DFT results

| Compound | System | Method | Remark | Defect level (+2/0) above EV of a-InGaZnO4 [eV] | (+2/0) charge transition level below the CBM of amorphous InGaZnO4 [eV] | Defect level (+2/0) above EV of a-SiO2 [eV] | (+2/0) charge transition level below the CBM of amorphous SiO2 [eV] |
|---|---|---|---|---|---|---|---|
| an O vacancy near the interface of amorphous SiO2 on amorphous InGaZnO4 (model 2) | 4.4 Å into the amorphous InGaZnO4 from interface 2, at a site bonded to 1 Ga + 1 In + 1 Zn | HSE | one site in one model; one charge is only metastable; the glass itself may hold the carrier; the defect moves or rebonds away from this site; not converged with the cell's size; a lower structure may be missing; this method missed its lab check | 3.22 | -0.60 | 3.97 | 3.50 |